DFT results

| Crystal | Space group | Case | Method | Remark | Result |
|---|---|---|---|---|---|
| InN | P63mc | cleavage on the (10-10) plane, wurtzite structure, cut between atomic planes 2.05 Å apart, with In and N outermost on both sides | r2SCAN meta-GGA | on a k-mesh that may miss the band edges | computed bandgap at a rigid opening displacement of 1.4 Å 0.00 eV; computed bandgap at a rigid opening displacement of 1.9 Å 0.00 eV; computed bandgap at a rigid opening displacement of 2.6 Å 0.00 eV; computed bandgap at a rigid opening displacement of 3.6 Å 0.00 eV |
| α-quartz SiO2 | P3221 | Al on Si's site next to F on O's site, in its lowest form at each charge | HSE06 hybrid DFT | the supercell may bias an open shell's anisotropy; not checked against measurements | lowest principal value of the elastic dipole tensor for q = +1, E_F = E_VBM (positive = expansive) -1.2 eV; middle principal elastic dipole moment at charge +1, Fermi level at VBM (sign convention: positive expands the crystal) 1.7 eV; maximum eigenvalue of the elastic dipole tensor P_ij for q = +1 and E_F = E_VBM (positive = expansive) 5.4 eV |
| GaP (F-43m) with Te on 3.12% of the P sites (7.7×10²⁰ cm⁻³) | - | periodic array of neutral dopants, at the undoped r2SCAN lattice, no spin-orbit coupling | LAK on r²SCAN geometries | not checked against measurements | penetration of the Fermi level into the rigid conduction band of the undoped host filled with as many electrons 0.212 eV; N(E_F) of the undoped host with rigid bands filled to the same electron concentration 5.9e+21 per eV per cm³ |
| bare monoclinic-phase ZrO2 (-111) substrate | - | surface O atom (bonded to 2 Zr, and to P of the adsorbate; 0.2 Å above the adsorbate-free surface's top heavy atom) beside reacted PCl3 (split into Cl2P (on O and Zr) and Cl (on Zr)), coverage 0.75 × 10¹⁴ cm⁻² | HSE06 ΔSCF on r²SCAN+rVV10 geometries | its lab check passed, but had no case like this; other products may be lower | binding energy E_b of the oxygen 1s level with respect to the vacuum level of the surface without adsorbates (calibrated to one measured line) 537.28 eV; O 1s core-level shift with respect to the substrate line 2.11 eV |